Crystal	Symmetry	Case	Theory	Remark	Result
Ca1 O3 Te1	No. 11	-	r2SCAN meta-GGA	-	harmonic average of the effective mass of holes over crystal directions 3.365 m_0
Ba3 O9 Sn1 Ti2	No. 65	-	LDA+U	-	harmonic average of the effective mass of holes over crystal directions 1.110 m_0
K2 La1 Lu1 S4	No. 12	-	r2SCAN meta-GGA	-	harmonic average of the effective mass of holes over crystal directions 0.698 m_0
monoclinic Ag2CO3	-	-	DFT (PBEsol)	doubtful	harmonic average of the effective mass of holes over crystal directions 1.060 m_0
O8 Pb1 Sn7	No. 8	-	DFT-LDA	doubtful: it relaxed to a cell whose proportions differ from the given one's by over 8%	harmonic average of the effective mass of holes over crystal directions 1.196 m_0
O8 Si3 Zr1	No. 42	+1.5% equibiaxial strain in (100)	GLLB-SC	doubtful	harmonic average of the effective mass of holes over crystal directions 2.347 m_0
Cd1 Te3 Zn2	No. 20	ε_biax = +2.25% in the (100) plane, all other strains zero	r2SCAN meta-GGA	-	harmonic average of the effective mass of holes over crystal directions 0.238 m_0; elastic strain energy 8.558 meV per atom; mean in-plane stress σ_∥ (positive = tensile) 2.041 GPa
As1 Cl6 K2 Na1	No. 225	-	r2SCAN+D3(BJ)	-	harmonic average of the effective mass of holes over crystal directions 2.221 m_0
Ca3 Mn2 O7	No. 63	-	DFT (PBEsol)	-	harmonic average of the effective mass of holes over crystal directions 2.219 m_0; largest on-site spin moment 2.617 μ_B
anatase HfO2	No. 141	ε_biax = +1% in the (001) plane, all other strains zero	vdW-DF	doubtful	harmonic average of the effective mass of holes over crystal directions 1.905 m_0
Al1 Ga1 N6 Sc4	No. 12	+2.4% equibiaxial strain in (001)	DFT (PBEsol)	-	harmonic average of the effective mass of holes over crystal directions 0.435 m_0; elastic strain energy 18.04 meV per atom; mean in-plane stress σ_∥ (positive = tensile) 11.06 GPa
Mg1 O2 Sn1	No. 74	-	SCAN	doubtful	harmonic average of the effective mass of holes over crystal directions 1.039 m_0
Li2TaNbO6	P4/m	-	DFT (PBE)	-	harmonic average of the effective mass of holes over crystal directions 1.753 m_0
Cd1 Mg1 O6 Zn4	No. 8	uniaxial [010] strain of -0.8%	PBE+D3(BJ)	-	harmonic average of the effective mass of holes over crystal directions 0.470 m_0
Ba3 O9 Pb1 Ti2	No. 38	under an applied pressure of 8 GPa	DFT (PBE)	doubtful	harmonic average of the effective mass of holes over crystal directions 1.373 m_0
Ge1 Pb2 S3	No. 156	-	DFT (PBE)	doubtful: the gap is so narrow that the bands may be inverted	harmonic average of the effective mass of holes over crystal directions 0.123 m_0
TiSiO4	C2221	-	r2SCAN+rVV10	doubtful	harmonic average of the effective mass of holes over crystal directions 1.758 m_0
ordered Zr0.5Ti0.5SnS4	-	isolated sheet, +3% equibiaxial in-plane strain	DFT (PBE)	doubtful	harmonic average of the effective mass of holes over crystal directions 1.945 m_0
ordered MgTe0.25Se0.75	No. 160	-	RPBE	-	harmonic average of the effective mass of holes over crystal directions 0.534 m_0
ordered CuGa0.5Al0.5S2	No. 82	-	vdW-DF2	-	harmonic average of the effective mass of holes over crystal directions 0.535 m_0
Cd3 Pb1 S3 Se1	No. 156	keeping the Cd3HgS3Se lattice	DFT (PBEsol)	-	harmonic average of the effective mass of holes over crystal directions 0.964 m_0
Mg5 O6 Zn1	No. 10	-	MS2	-	harmonic average of the effective mass of holes over crystal directions 1.237 m_0
SiO2	Fddd	+0.5% biaxial strain in the (001) plane	r2SCAN meta-GGA	-	harmonic average of the effective mass of holes over crystal directions 2.395 m_0
Li9 N1 P2	No. 166	+3% equibiaxial strain in (10-10)	DFT (PBEsol)	-	harmonic average of the effective mass of holes over crystal directions 0.920 m_0; elastic strain energy 7.438 meV per atom; mean in-plane stress σ_∥ (positive = tensile) 2.270 GPa